## Si dangling bond bonded to two Si atoms and one O atom near the SiO2/strained Si0.75Ge0.25(001) interface, Si0.75Ge0.25 at the in-plane lattice constant of Si, 0.8 Å from interface 2 on the Si0.75Ge0.25 side
TASK results
remark: one site in one model; the same calculation in HSE06 failed its lab check on Si and SiC
effective correlation energy U (charge 0): 0.92 eV

## clean Ge(001)-2×1, reaction BH3(g) → BH2* + H* (dissociative adsorption; BH2 goes to the B atom and H to the Ge atom) at the two atoms of one dimer (bare Ge and bare B), 2.56 nm² cell
RPBE//r2SCAN+rVV10 results
remark: r2SCAN+rVV10 missed its lab check on barriers; a higher saddle may lie on the way; a lower path may exist; the saddle covers only a later part of the step
activation barrier (from the adsorbed state): 0.65 eV
transition-state energy (relative to the separated reactants): -0.93 eV
reverse barrier: 0.14 eV